Calculated properties

Compound & Symmetry & Method & Result \\
\hline
BaPd4O8 & R-3m & r2SCAN shifted to the HSE06 gap & calculated blueshift of the absorption onset from the bandgap 0.05 eV; lowest photon energy with direct absorption coefficient α_dir ≥ 10 μm⁻¹ 2.19 eV; direct optical absorption coefficient α at λ = 589 nm 8.1 per μm; limiting efficiency of a 0.5-micrometre-thick solar cell based on the direct absorption spectrum 28.8 % \\
Ni₅PZr & P4/mmm & DFT (r2SCAN) & Ni–P nearest-neighbor distance 2.25 Å; Zr–Ni nearest-neighbor distance 2.60 Å \\
CaRhSn₂ & Cmcm & DFT (r2SCAN) & E_f -0.70 eV/atom \\
Y5Bi3 & Pnma & r2SCAN+rVV10 & density of states at the Fermi energy 0.43 per eV per atom \\
InPt₉Y₂ & P4/mmm & DFT (r2SCAN) & real relative permittivity (n² − k²) at 633 nm 12; imaginary dielectric function ε_2(633 nm) 30 \\
Cl₂CsCuF & I4/mmm & r2SCAN+U+rVV10 & mean net atomic charge of Cs from Bader analysis 0.88 e; mean net atomic charge of Cu from Bader analysis 1.13 e; mean net atomic charge of Cl from Bader analysis -0.63 e; mean net atomic charge of F from Bader analysis -0.75 e \\
FrTlCl2 & R-3m & r2SCAN+rVV10 & hole effective mass in the ab plane 1.8 mₑ; c-axis hole effective mass 2.1 mₑ \\
Hf₃P₂Zr₂ & C2/m & DFT (r2SCAN) & volume 19.2 Å³/atom \\
CaPt2O4 & P42/mmc & DFT (r2SCAN) & wavelength of the dip in reflectivity 460 nm; dip reflectivity R_dip 12 % \\
Ba₂SiZn & Amm2 & DFT (r2SCAN) & E_f -0.34 eV/atom \\
Cd2InPaO6 & R3 & DFT (r2SCAN) & r2SCAN gap without SOC 2.57 eV \\
AlIn₂PdPt₂Ti₃ & Amm2 & DFT (r2SCAN) & electric field gradient (EFG) V_zz at palladium nuclei 2.66 ×10²¹ V/m²; EFG asymmetry (Pd) 0.22; Pd quadrupolar coupling magnitude 42.4 MHz; highest nuclear quadrupole resonance frequency of palladium 12.6 MHz; electric field gradient (EFG) V_zz at indium nuclei 8.20 ×10²¹ V/m²; EFG asymmetry (In) 0.25 \\
F₆H₂LiPu & P2₁/c & r2SCAN shifted to the HSE06 gap & lowest photon energy with direct absorption coefficient α_dir ≥ 1 μm⁻¹ 4.84 eV; calculated blueshift of the absorption onset from the bandgap 1.05 eV; lowest photon energy with direct absorption coefficient α_dir ≥ 10 μm⁻¹ 6.75 eV; direct optical absorption coefficient α at λ = 589 nm 0.00 per μm; limiting efficiency of a 0.5-micrometre-thick solar cell based on the direct absorption spectrum 0.0 % \\
Ba2Zn3InGa4 & P-4m2 & DFT (r2SCAN) & mean net atomic charge of Ba from Bader analysis 1.21 e; mean net atomic charge of Zn from Bader analysis -0.24 e; mean net atomic charge of In from Bader analysis -0.11 e; mean net atomic charge of Ga from Bader analysis -0.39 e \\
AuCa₂Pd & P2₁/m & DFT (r2SCAN) & volume 24.2 Å³/atom \\
GaI₆U & C2/m & r2SCAN+rVV10 & volume 41.0 Å³/atom \\